Computed values

| Compound | Space group | Theory | Debye characteristic temperature from elastic data [K] |
|---|---|---|---|
| monoclinic GdLaON | P2/m | SevenNet-l3i5 (machine-learned potential) | 358.9 |
| orthorhombic HfTiCN | Pmn21 | DFT-PBEsol | 599.1 |
| Ba2PbSrO4 | P4/mmm | DFT (LDA) | 338.7 |
| monoclinic RbH2PO3S | Cm | DFT-PBEsol | 306.4 |
| monoclinic TaWRu4Pt2 | C2/m | DFT-PBEsol | 451.6 |
| rhombohedral KAsTe2 | R3m | DFT-PBEsol | 202.3 |
| orthorhombic CdSiPBi | I212121 | PET-OMat-S (machine-learned potential) | 206.7 |
| tetragonal LaY2In | P4/mmm | HSE12s | 214.9 |
| orthorhombic Zr4CN3 | Cmmm | DFT-r2SCAN | 694.7 |
| trigonal NaPtO6I | P312 | DFT-PBEsol | 321.3 |
| monoclinic K4AuI2Cl | P2/m | DFT-PBEsol | 136.5 |
| orthorhombic In2GaAsBi2 | Imm2 | DFT-PBEsol | 172.0 |
| rhombohedral Ga2AlB2P5 | R3m | DFT-PBEsol | 564.5 |
| YCoP2 | I-4m2 | DFT-HSE06 | 510.6 |
| orthorhombic MgZn3F8 | Immm | DFT-PBEsol | 435.8 |
| monoclinic InAl2SbAs2 | Cm | PET-OMat-S (machine-learned potential) | 286.3 |
| Rb2AuCl | R3m | DFT-PBEsol | 112.6 |
| GaAlB2P4 | Amm2 | MACE-MPA-0+D3(BJ) (machine-learned potential) | 504.5 |
| orthorhombic MgRhZn | Amm2 | DFT-PBEsol | 381.9 |
| cubic SrLaCuGa | F-43m | DFT-PBEsol | 225.4 |
| trigonal dititanium carbide | R-3m | DFT-PBEsol | 590.0 |
| orthorhombic La3Bi2Se | Immm | DFT-PBEsol | 207.9 |
| tetragonal Rb2CrF4 | I4/mmm | DFT-PBEsol | 257.3 |
| Zn4SeTe3 | P3m1 | DFT-PBEsol | 230.8 |